Simulation summary

* orthorhombic ordered Mg0.5Hg0.5S (Pmn21): r²SCAN+rVV10 bulk modulus B0 60 GPa
* K4Pb3O8 (R-3m): r2SCAN bulk modulus B0 64 GPa
* triclinic AsTeSe2 (P1): r2SCAN bulk modulus B0 5 GPa
* cubic Cs2KAsBr6 (Fm-3m): r2SCAN bulk modulus B0 16 GPa
* cubic V3Co20B6 (Fm-3m): r2SCAN bulk modulus B0 240 GPa
* trigonal TaMn3 (P3m1): r2SCAN bulk modulus B0 107 GPa
* Ti2In2N (R-3m): r2SCAN bulk modulus B0 114 GPa
* orthorhombic Fe7Ni5 (Cmmm): r2SCAN bulk modulus B0 187 GPa